With r²SCAN, we obtain for an In atom (bonded to 5 O; to 6 O without the defect; 2.55 Å from the defect) at an O vacancy (charge +2; the missing O was bonded to 3 In and 2 Zn; nearest metals In at 2.3 Å, Zn at 2.5 Å, In at 2.5 Å, Zn at 2.5 Å and In at 2.6 Å) in amorphous In-Ga-Zn oxide (In:Ga:Zn = 4:1:1) (remark: not checked against measurements; a learned potential made the glass; includes a lasting rearrangement of the glass; without the cell's charged background, about 0.2 eV higher per unit of positive charge; with the core hole its sign may differ) an initial-state In 1s binding-energy shift (relative to its element's mean in the defect-free film) of 0.48 eV and an initial-state In 1s binding-energy shift (relative to the same atom without the defect) of 0.49 eV.
Calculations on an O vacancy near the Al₂O₃/Ga-terminated GaAs(001) interface (1.3 Å into the amorphous Al2O3 from interface 2, the lower cation-terminated (001) face of GaAs against Al2O3, at a site bonded to 2 Al + 1 Ga) with r²SCAN (remark: one site in one model; not converged with the cell's size; a lower structure may be missing; the same calculation in HSE06 missed its lab check) yield a transition level above valence band of GaAs (+2/+1) of 0.38 eV.
With r²SCAN, we obtain for InGaZnO4 (R3m) with As on 11.1% of the Zn sites (1.4×10²¹ cm⁻³) (crystal with Ga and Zn in separate layers, periodic array of neutral dopants, at the undoped r2SCAN lattice, site symmetry 1, no spin-orbit coupling) (remark: not checked against measurements; another form is close in energy, and other methods may prefer it) a shift on doping of the lowest level into which the valence band edge splits of -0.280 eV, a spectral weight of the lowest level into which the valence band edge splits of 12 %, a shift on doping of the second-lowest level into which the valence band edge splits of -0.047 eV, a spectral weight of the second-lowest level into which the valence band edge splits of 32 %, a shift on doping of the third-lowest level into which the valence band edge splits of 0.079 eV and a spectral weight of the third-lowest level into which the valence band edge splits of 22 %.
Calculations on SiF₂I* on Si-terminated HfSi(210) (cell axes b < c < a) with rev-vdW-DF2 yield a shortest bond from adsorbate F to surface Hf of 2.31 Å, a shortest bond from adsorbate Si to surface Hf of 2.63 Å, a shortest bond from adsorbate I to surface Hf of 2.98 Å, a longest F-Si bond length within the adsorbate of 1.75 Å and a Si-I bond length within the adsorbate of 2.74 Å.
Calculations on a Ga atom (with a share of the trapped electrons; neighbours O at 1.89, 1.91 and 1.92 Å; nearest metal Ga at 2.44 Å; 4.76 Å from the defect) at interstitial H (charge -1; as a hydroxyl; nearest metals Ga at 2.2 Å, In at 2.6 Å, Ga at 2.8 Å, Ga at 2.8 Å and Ga at 3.1 Å) in amorphous indium gallium oxide with an atomic In:Ga ratio of 1:5 with LAK on r²SCAN geometries (remark: such values missed their lab check; a learned potential made the glass; metals trap two of the electrons, and in HSE06 such forms are almost never as stable as charge +1; includes a lasting rearrangement of the glass) yield a quadrupole coupling C_Q of ⁷¹Ga of -30.6 MHz and a field-gradient asymmetry η of 0.16.
Calculations on the gas-phase dissociative electron attachment e⁻ + VCpF → VCp⁻ + F with PBE0-D3(BJ)//ωB97X-D3(BJ) (remark: not checked against measurements; a ground state's spin is unsure) yield a thermochemical threshold energy at 0 K of 6.11 eV.
Calculations on the point defect C(Te) in monoclinic BiSbTe₃ [P2/m] (ordered alloy, lattice site 1a, coordination shell Sb ×4, Bi ×2 at avg. 3.21 Å) with r²SCAN+rVV10 with HSE06 band edges (remark: a further charge may be stable; this method missed its lab check) yield a highest stable charge of 0.00 e and a lowest stable charge of -2 e.
With r²SCAN, we obtain for the point defect Ge(Au) in cubic gold dialuminide [Fm-3m] (remark: not checked against measurements) a solution energy (against bulk Ge and bulk Au) of 1.33 eV.
With r²SCAN+rVV10, we obtain for the reaction O-H* + MgCp2 → O-Mg(C5H5)* + CpH (first ligand exchange) on hydroxylated anatase-phase TiO₂ (001), terminal OH site density 4.7 per nm² (1.28 nm² supercell) (remark: a structure isn't fully relaxed) a zero-point correction to the adsorption energy before reaction of -0.05 eV.
Calculations on the reaction In* + F* + Hacnac(g) → In(acnac)* + HF(g) (acnac = 4-iminopent-2-en-2-olate) at a top In atom (originally bonded to 6 F) on InF₃(01-12) (1.17 nm² supercell) with HSE06-D3(BJ)//r²SCAN+rVV10 (remark: not checked against measurements) yield a reaction energy of the ligand's uptake of -0.48 eV.
Calculations on the wet-etch step in which HF and H₃O⁺ cleave the Si-O bond of Si(CH₂NH₂)(OH)₂-OSiH₃, a cluster representing a low-κ film or a silane monolayer, in aqueous solution (associative reaction path, 1 M etchant as a preformed complex, 3 added explicit waters) with PBE0-D3(BJ)/SMD//B3LYP-D4 (remark: this method missed its lab check; in ωB97M-V/SMD it lies below a neighboring minimum, so is no barrier from that side) yield a Gibbs energy of the second transition state relative to the separated reactants (H transfer, 25 °C) of -39.1 kJ/mol.
With rev-vdW-DF2, we obtain for the band of the Si-H stretch of SiH bonded to Ge and two Si (one mode per cell) at the reacting site after the step SiH2Cl2(g) → SiH2Cl* + Cl* (at two bonded surface atoms (bare Si and bare Ge)) on otherwise hydrogen-covered silicon (110) face (1.3 nm² surface cell) (remark: the product may have lower forms) a mean length of the stretching bonds of 1.507 Å.